Computed values

Q: What does HSE06 give for a defect pair of a boron dopant on a silicon site and a boron dopant on a silicon site in 4H-SiC (4H polytype, charge -1, spin 1/2, on the hexagonal site of Si and the hexagonal site of Si, about C1 symmetry, nucleus: C with 4 Si at 1.88 to 1.89 Å, 2.95 Å from the atom with the most spin)?
A: The principal ¹³C hyperfine value (smallest in size) is 8.84 MHz, the principal ¹³C hyperfine value (middle in size) is 9.17 MHz, the principal ¹³C hyperfine value (largest in size) is 19.7 MHz and the core-polarization part of the isotropic ¹³C hyperfine coupling is -3.59 MHz.